Computed values

Compound; Symmetry; System; Functional; Remark; Indium-115 quadrupole coupling constant eQV_zz/h [MHz]; net unpaired spin inside the atomic Voronoi polyhedron [electrons]
bixbyite In2O3; Ia-3; vacancy of In, charge -2, spin 1/2, on the In site with 6 O at a mean 2.19 Å, about C1 symmetry, nucleus: In with 6 O at 2.09 to 2.28 Å, 4.91 Å from the atom with the most spin; r2SCAN on HSE06 geometries; this charge is never the stable one; -129; -0.001
monoclinic ZnGaInO₄; P2/m, No. 10; substitutional hafnium on the indium site adjacent to the oxygen self-interstitial, Ga and Zn ordered in rows, charge 0, spin 1/2, on the In site with 6 O at a mean 2.19 Å, about Cs symmetry, nucleus: In with 6 O at 2.13 to 2.28 Å, 3.04 Å from the atom with the most spin, mean of 2 alike; r2SCAN on HSE06 geometries; this charge is never the stable one; -184; -0.001